compound, symmetry, system, functional, remark, result
"3C-SiC(001)-2×1, otherwise covered with H", -, "reaction C3H8(g) → CH(CH3)2* + H* (dissociative adsorption) at the two atoms of one dimer (bare Si and bare Si), surface supercell of 1.52 nm²", r2SCAN+rVV10, not checked against measurements, "energy of adsorption before reaction, with negative values for bound states -0.37 eV; E(product) − E(separated reactants) -2.69 eV"
amorphous InGaZnO4, -, "Ga atom (neighbours O at 1.86, 1.87, 1.91 and 2.19 Å; H at 1.66 Å; nearest metal Zn at 3.03 Å; 1.66 Å from the defect) at an O vacancy holding one H (charge -1; as H on metal; the missing O was bonded to 2 In and 1 Zn; nearest metals In at 1.8 Å, In at 1.9 Å, Zn at 2.2 Å, Ga at 2.8 Å and Ga at 3.0 Å)", HSE06 ΔSCF on r2SCAN geometries, "not checked against measurements; a learned potential made the glass; the structure isn't a minimum in HSE06; it may ionize in a larger cell; metals trap two of the electrons, and in HSE06 such forms are almost never as stable as charge +1; without the cell's charged background, about 0.2 eV higher per unit of positive charge", Ga 2p binding energy relative to the average for gallium in the defect-free film -0.10 eV
m-hafnium(IV) oxide, -, "Y on the Hf site neighboring S on the O site, ground-state configuration in each charge state", HSE06, not checked against measurements, "lowest eigenvalue of the elastic dipole tensor in charge state +1, with the Fermi level at the VBM (positive for lattice expansion) 14.6 eV; second-largest principal value of the elastic dipole tensor Pij at q = +1 with the Fermi level at the valence band edge (positive sign for expansion) 20.4 eV; P_max(q = +1, EF = E_VBM), largest eigenvalue of the elastic dipole tensor (positive = expansion) 27.3 eV"
clean (10-10) AlN, -, "reaction AlCl3(g) → AlCl2* + Cl* (dissociative adsorption; AlCl2 goes to the N atom and Cl to the Al atom) at two top atoms that face each other across a trough (bare Al and bare N), simulation cell of area 1.23 nm²", HSE06-D3(BJ)//r2SCAN+rVV10, r2SCAN+rVV10 missed its lab check on barriers, transition-state energy above the adsorbed reactants 0.22 eV; ETS relative to the separated reactants -4.40 eV; reverse barrier height 0.02 eV
otherwise H-passivated Si(110) surface, -, "reaction BCl3(g) → BCl2* + Cl* (dissociative adsorption) at two top atoms that face each other across a trough (bare Si and bare Si), surface supercell of 1.25 nm²", r2SCAN+rVV10, not checked against measurements, E(product) − E(separated reactants) -2.32 eV
amorphous In-Ga-Zn oxide (In:Ga:Zn = 1:2:1), -, "In atom (bonded to 5 O; 3.78 Å from the defect) at interstitial H (charge +1; as a hydroxyl; nearest metals Zn at 2.4 Å, Ga at 2.5 Å, In at 2.7 Å, Zn at 2.8 Å and Zn at 2.9 Å)", HSE06 on r2SCAN geometries, "such values missed their lab check, which had only other elements; a learned potential made the glass", QCC C_Q for In-115 311 MHz
"first transition state in the aqueous cleavage of the Si-H bond of Si-H at a corner of a ten-atom cage cut from silicon and capped with H, as on a (111) face (a cluster model of silicon) by water (helped by NH3)", -, "3 further explicit waters, etchant at 1 mol/L, associative path; at this point: Si-O forms and H transfer", B3LYP-D4/C-PCM, -, Si-H bond distance (bond to the leaving group) 1.487 angstrom; magnitude of the imaginary vibrational frequency 152 cm^-1; silicon–oxygen separation along the forming bond 2.380 angstrom; entering group–reaction centre–leaving group angle 79 degrees
bare GaN(10-10), -, "surface Ga atom (bonded to H and 3 N; 0.1 Å above the adsorbate-free surface's top heavy atom; one of 2 alike) beside reacted trisilylamine (split into H7NSi3 (on N) and 2 × H (on Ga)), coverage 1.01 per nm²", HSE06 ΔSCF on r2SCAN+rVV10 geometries, "its lab check passed, but had no case like this; its calibration, in a metal, may not carry over; other products may be lower", BE(Ga 2p3/2) relative to E_vac of the surface prior to adsorption (single-line experimental calibration) 1121.86 eV
non-crystalline In–Ga–Zn oxide with [In]:[Ga]:[Zn] = 3:1:1, -, "O atom (bonded to 4 In; 3.40 Å from the defect) at an O vacancy (charge +2; the missing O was bonded to 2 In and 1 Ga; nearest metals Ga at 2.1 Å, In at 2.2 Å, In at 2.3 Å, In at 3.1 Å and Zn at 3.4 Å)", r²SCAN, "not checked against measurements; a learned potential made the glass; without the cell's charged background, about 0.2 eV higher per unit of positive charge; with the core hole its sign may differ", initial-state O 1s core-level shift (CLS) from the mean O binding energy in the defect-free film -0.34 eV; initial-state O 1s core-level binding energy shift relative to the same atom in the defect-free structure -0.30 eV
Zn-doped Σ9 (114)[1-10] symmetric tilt grain boundary of fcc Rh, -, "solute in place of a boundary-plane Rh atom, 1 per 1.23 nm²", r²SCAN, this method missed its lab check, impurity segregation energy with respect to the substitutional position in bulk Rh (negative = attractive) -0.23 eV
rock-salt MgO with 2 Sc in place of Mg and 1 vacant Mg site in a 16 f.u. cell, -, "lowest arrangement found, stress-free, space group Fmm2, pseudocubic axes a ≤ b ≤ c", LDA, not checked against measurements; includes local shifts around the defects, average Mg polar off-centering along a 0.007 angstrom; average polar shift of Mg in the b direction 0.007 angstrom; polar displacement parallel to c averaged over magnesium sites 0.000 angstrom; formal-charge ionic polarization 0.2 μC/cm²
the Σ13 (320)[001] symmetric tilt grain boundary in fcc Cu, -, "pulled along its normal at 0 K with the lateral lattice held, 50-site bicrystal 3.6 Å across at its narrowest with boundaries 13 Å apart, 450 eV cutoff, strain counted from the clean bicrystal's length, tension positive", RPBE, not fully relaxed, σn at ε = 15% 7.6 GPa
amorphous In2O3, -, O atom (of those within 4 Å) whose 1s level changes most at an O vacancy holding one H (charge +1), r²SCAN, such values missed their lab check; a learned potential made the glass; some sites include a lasting rearrangement of the glass, "unsigned ¹⁷O QCC (C_Q), avg. of 21 sites 3.49 MHz; minimum magnitude of the ¹⁷O quadrupolar coupling constant C_Q over 21 sites 1.10 MHz; largest absolute ¹⁷O quadrupole coupling constant C_Q among 21 sites 5.99 MHz; 1σ width of the distribution of oxygen-17 quadrupolar coupling (C_Q) magnitudes over 21 sites 1.58 MHz; mean absolute value of C_Q(O-17) over the 10 sites bonded to 3 In 4.96 MHz; mean absolute value of C_Q(O-17) over the 11 sites bonded to 4 In 2.16 MHz"
polar orthorhombic (Pca21) Hf0.5Zr0.5O2 with Sr on 3.12% of the cation sites and compensating vacancies on 1.56% of the O sites, -, "clamped to the polar phase's (111) plane at +3% biaxial strain, in its own lowest orientation, one quasi-random Zr16Hf15SrO63 cell", r2SCAN+rVV10, not checked against measurements, shortest pseudocubic lattice parameter 5.112 angstrom; intermediate pseudocubic lattice parameter 5.135 angstrom; longest cell edge in the pseudocubic setting 5.326 angstrom
V_O–H complex near the a-Al2O3/a-SiO2 interface, -, "a-Al2O3 side of interface 1, d = 2.6 Å", r²SCAN, one site in one model; includes a wider rearrangement of the stack; a lower structure may be missing; the passivant doesn't stay bonded at the defect; not checked against measurements, "binding energy with respect to atomic H (positive = exothermic binding), q = +2 → +2 0.38 eV"
the aqueous equilibrium [Ru(H2PO4)2(H2O)4]⁺ ⇌ [Ru(H2PO4)2(OH)(H2O)3] + H⁺, -, "ligand, in any protonation state: phosphate", r2SCAN-D4/SMD//B3LYP-D4 with 12 explicit outer waters, the same calculation in ωB97M-V/SMD missed its lab check; the method's mean absolute error on like measurements is 2.6 log units, negative base-10 logarithm of the acid dissociation constant at 25 °C 4.7
oxygen vacancy in 3:1:2 amorphous In-Sn-Zn oxide (In:Sn:Zn cation ratio), -, "site mean, EF set to the CBM, μ = ½E(O2)", r²SCAN, "a learned potential made the glass; not checked against measurements; some of its traps are shallow in r2SCAN, and may ionise in a larger cell; at some sites another trap is over 1 eV lower", energy of formation for charge state 0 3.36 eV
amorphous La2Hf2O7, -, "reaction Hf-O + H2 → Hf-H + H-O of one molecule with one Hf-O bond, at one 2.15 Å bond picked for a low transition state and for a low product, with the attacked Hf bonded to 6 O, and the leaving O to 2 Hf and 2 La at angles of 90°, 123° and 126° to the bond", r2SCAN on r2SCAN+rVV10 geometries, not checked against measurements; a learned potential made the glass; other bonds change too; the search is unsure in glasses with a metal; the energy may include a settling of the glass, ΔE(free molecule + empty glass → pre-reaction complex) 0.54 eV
non-crystalline In–Ga–Zn oxide with [In]:[Ga]:[Zn] = 3:2:1, -, "In atom (with a share of the trapped electrons; neighbours O at 2.13, 2.14, 2.35, 2.37 and 2.48 Å; nearest metal In at 2.98 Å; 5.54 Å from the defect) at interstitial H (charge -1; as a hydroxyl; nearest metals Ga at 2.5 Å, Ga at 2.6 Å, Ga at 2.6 Å, In at 2.8 Å and In at 2.8 Å)", r²SCAN, "not checked against measurements; a learned potential made the glass; it may ionize in a larger cell; metals trap two of the electrons, and in HSE06 such forms are almost never as stable as charge +1; includes a lasting rearrangement of the glass; without the cell's charged background, about 0.2 eV higher per unit of positive charge; with the core hole its sign may differ", initial-state In 1s core-level shift (CLS) from the mean In binding energy in the defect-free film 0.31 eV; initial-state In 1s core-level binding energy shift relative to the same atom in the defect-free structure 0.20 eV
α-quartz silicon(IV) oxide, -, "Mg on the Si site neighboring F on the O site, μ_tot(q = +1) = 0 μB, μ_tot(q = 0) = 1 μB", r²SCAN, it has rearranged away from the named sites; the spin is unsure; one vibration describes it poorly; one charge would lose its carrier to a band; such values missed their lab check, effective harmonic phonon energy of the q = +1 potential energy curve in the +1/0 configuration coordinate diagram 48 meV; Huang–Rhys factor S for relaxation in charge state 0 from the geometry of charge state +1 180; effective harmonic phonon energy of the q = 0 potential energy curve in the +1/0 configuration coordinate diagram 29 meV; emission FWHM at 0 K for electron capture in charge state +1 0.94 eV
"bare, unpassivated (-111) surface of the monoclinic polymorph of ZrO2", -, "O atom (in C4H9O; bonded to C, and to Zr of the surface; accepting an H bond from O) of reacted tBuOH (split into C4H9O (on Zr) and H (on O)), surface coverage 0.75 nm⁻²", HSE06 ΔSCF on r2SCAN+rVV10 geometries, not checked against measurements; other products may be lower, core-level O 1s binding-energy shift (relative to O bonded to H and C in gaseous tBuOH) -2.63 eV
ferroelectric lithium metatantalate, "R3c, No. 161", vanadium on the Li site, HSE06, this method missed its lab check on levels, emission FWHM at 300 K for electron capture in charge state +3 0.77 eV
beta-gallium sesquioxide, -, "Os on the Ga site, charge +2, spin 3/2, on the Ga site with 6 O at a mean 2.00 Å, about Cs symmetry, nucleus: Ga with 4 O at 1.81 to 1.93 Å, 3.47 Å from the atom with the most spin, mean of 2 alike", PBEsol on HSE06 geometries, -, ⁶⁹Ga quadrupole coupling constant 28.0 MHz; Voronoi atomic spin population ρ 0.005 electrons
amorphous In-Ga oxide (In:Ga = 1:1), -, "In atom (bonded to 4 O; to 5 O without the defect; 2.44 Å from the defect) at an O vacancy (charge 0; the missing O was bonded to 3 In and 1 Ga; nearest metals In at 1.6 Å, In at 2.0 Å, Ga at 2.4 Å, In at 2.4 Å and In at 3.7 Å)", r²SCAN, "such values missed their lab check, which had only other elements; a learned potential made the glass", QCC C_Q for In-115 182 MHz; quadrupolar asymmetry parameter ηQ 0.61